DFT results

Q: What does GGA-PBE give for LiNaH4O2Cl2 [Cmcm]?
A: The mean interatomic distance between sodium and its 2 nearest neighbouring atoms is 2.407 Å.